Simulation summary

* rhombohedral HgPb3Se3Te [R3m]: DFT (PBEsol) lowest optical phonon at the zone centre (negative if imaginary) 31.06 cm⁻¹